Calculated properties

According to r2SCAN meta-GGA, Sr4NiPdCu2 in P-6m2, No. 187 has a logarithmic moment ω_log of the Eliashberg spectral function at the r2SCAN level of 10.3 meV and an electron–phonon coupling constant times mean square phonon energy of 29 meV².
According to r2SCAN meta-GGA, ZrRe2 in Fd-3m has a logarithmic moment ω_log of the Eliashberg spectral function at the r2SCAN level of 12.8 meV, a defect-free London length λL with the r2SCAN functional of 58 nm, a coherence length ξ of the defect-free superconductor calculated with the r2SCAN functional of 11 nm, a relative spread of the superconducting gap Δk across the Fermi surface in r2SCAN of 26 % and a r2SCAN-calculated λ × mean-squared phonon energy of 329 meV².
At the r2SCAN meta-GGA level, LiAgB2 in R3m, No. 160 shows a logarithmic moment ω_log of the Eliashberg spectral function at the r2SCAN level of 43.1 meV, a defect-free London length λL with the r2SCAN functional of 49 nm, a coherence length ξ of the defect-free superconductor calculated with the r2SCAN functional of 27 nm, a relative spread of the superconducting gap Δk across the Fermi surface in r2SCAN of 182 % and a r2SCAN-calculated λ × mean-squared phonon energy of 2823 meV².
At the r2SCAN meta-GGA level, Th2ReTc2Al in Cmcm shows a logarithmic moment ω_log of the Eliashberg spectral function at the r2SCAN level of 12.3 meV, a defect-free London length λL with the r2SCAN functional of 77 nm, a superconducting coherence length in the clean limit of 57 nm, a relative spread of the superconducting gap Δk across the Fermi surface in r2SCAN of 42 % and a r2SCAN-calculated λ × mean-squared phonon energy of 173 meV².
According to r2SCAN meta-GGA, ZrAlSi in Cmcm, No. 63 has a logarithmic moment ω_log of the Eliashberg spectral function at the r2SCAN level of 21.7 meV, a defect-free London length λL with the r2SCAN functional of 51 nm, a coherence length ξ of the defect-free superconductor calculated with the r2SCAN functional of 695 nm and a r2SCAN-calculated λ × mean-squared phonon energy of 304 meV².
According to r2SCAN meta-GGA, ScTiMo2C4 in P-3m1, No. 164 has a logarithmic moment ω_log of the Eliashberg spectral function at the r2SCAN level of 32.9 meV, a defect-free London length λL with the r2SCAN functional of 96 nm, a coherence length ξ of the defect-free superconductor calculated with the r2SCAN functional of 3 nm, a relative spread of the superconducting gap Δk across the Fermi surface in r2SCAN of 22 % and a r2SCAN-calculated λ × mean-squared phonon energy of 2731 meV².
According to r2SCAN meta-GGA, Zr2Be2SiB in Pmmn, No. 59 has a logarithmic moment ω_log of the Eliashberg spectral function at the r2SCAN level of 32.6 meV and a r2SCAN-calculated λ × mean-squared phonon energy of 522 meV².
According to r2SCAN meta-GGA, LaY2B6C3 in R-3m, No. 166 has a logarithmic moment ω_log of the Eliashberg spectral function at the r2SCAN level of 45.1 meV, a defect-free London length λL with the r2SCAN functional of 66 nm, a coherence length ξ of the defect-free superconductor calculated with the r2SCAN functional of 240 nm, a relative spread of the superconducting gap Δk across the Fermi surface in r2SCAN of 25 % and a r2SCAN-calculated λ × mean-squared phonon energy of 1855 meV².